Calculated properties

DFT-HSE06 predicts that GeSi6C (space group P-42m, no. 111) (on the lattice of SnSi6C) has a calculated electronic band gap of 0.0 eV. r²SCAN+rVV10 gives ZrWSe2Te2 (space group P3m1, no. 156) an average DOS within approximately ±0.2 eV of the Fermi level of 0.301 states/eV per atom. OFR2 gives MnFePt4Ni4 (space group P2/m, no. 10) (remark: not the ground state) a net magnetization of 1.0 μB per atom. MACE-MPA-0+D3(BJ) (machine-learned potential) gives SmYO2Br2 (space group Imma, no. 74) (-1% biaxial strain in the (001) plane) an average volume per atom of 20 Å3/atom.